Simulation summary

polar orthorhombic (Pca21) HfO2, (001) film, biaxial strain ε = 0%, uniform switching, oxygen passing through the cation planes via the Pbcm structure
functional: RPA@r2SCAN on r2SCAN+rVV10 geometries
remark: not checked against measurements
energy barrier for polarization reversal: 181.5 meV per formula unit

polar orthorhombic (Pca21) ZrO2 with Y on 12.5% of the cation sites and Nb on 12.5% of the cation sites, stress-free, one quasi-random Zr24Y4Nb4O64 cell, uniform polarization reversal through the tetragonal structure
functional: PBEsol
remark: not checked against measurements
energy barrier for polarization reversal: 25.5 meV per formula unit
end-point energy difference of the switching path (final minus initial) at fixed dopant arrangement: -2.0 meV per formula unit
half the switched polarization along c: 53.2 μC/cm2

polar orthorhombic (Pca21) Hf0.5Zr0.5O2 with La on 6.25% of the cation sites and compensating vacancies on 1.56% of the O sites, stress-free, one quasi-random Hf15Zr15La2O63 cell, uniform polarization reversal with the polar and spacer layers swapping roles
functional: LDA
remark: not checked against measurements
energy barrier for polarization reversal: 46.5 meV per formula unit
end-point energy difference of the switching path (final minus initial) at fixed dopant arrangement: 29.5 meV per formula unit
half the switched polarization along c: 49.1 μC/cm2

polar orthorhombic Hf0.5Zr0.5O2 (space group Pca2_1) with 12.5% of the cations replaced by Al and 6.25% of the anions replaced by F, unstressed, one Hf14Zr14Al4O60F4 SQS, uniform polarization inversion, SA-type oxygen displacement across the cation planes, Pbcm structure on the path
functional: r2SCAN+rVV10
remark: not checked against measurements; a more distorted form of the stress-free polar phase is lower
energy barrier for polarization reversal: 158.8 meV per formula unit
end-point energy difference of the switching path (final minus initial) at fixed dopant arrangement: 17.9 meV per formula unit
half the switched polarization along c: 80.9 μC/cm2

wurtzite Al0.75Sc0.25N with B on 8.33% of the cation sites, (0001) film at +1% biaxial strain, one quasi-random Al32Sc12B4N48 cell, lowest unconstrained path found for polarization reversal in 48 formula units
functional: PBEsol
remark: not checked against measurements
energy barrier for polarization reversal: 42.7 meV per formula unit

wurtzite ZnO with Na on 16.7% of the cation sites and Al on 16.7% of the cation sites, stress-free, one quasi-random Zn32Na8Al8O48 cell, uniform polarization reversal through the layered hexagonal structure
functional: PBEsol
remark: not checked against measurements
energy barrier for polarization reversal: 73.6 meV per formula unit
end-point energy difference of the switching path (final minus initial) at fixed dopant arrangement: -3.9 meV per formula unit
half the switched polarization along c: 82.7 μC/cm2

cation-deficient wurtzite Al0.67Sc0.33N with 4.17% of cation sites vacant to compensate Si on 12.5% of cation sites, fully relaxed, one Al24Sc16Si6N48 SQS, lowest unconstrained polarization switching pathway found for 48 f.u.
functional: r2SCAN+rVV10
remark: not checked against measurements
energy barrier for polarization reversal: 42.3 meV per formula unit

Al-substituted polar orthorhombic Hf0.5Zr0.5O2 with Al on 6.25% of cation sites and 1.56% of the O sites vacant to compensate it, (111)-oriented film at 0% epitaxial strain, biaxial, one Hf15Zr15Al2O63 special quasirandom structure, uniform switching through the Pbcm phase, oxygen ions passing through the cation planes
functional: PBEsol
remark: not checked against measurements
energy barrier for polarization reversal: 143.2 meV per formula unit
end-point energy difference of the switching path (final minus initial) at fixed dopant arrangement: 10.9 meV per formula unit
half the switched polarization along c: 71.5 μC/cm2